{"formula": "gaseous FeBr", "xc": "PBE0-D3(BJ)", "remark": "a ground state's spin is unsure", "energy of the sextet relative to the quartet [kJ/mol]": -15.2}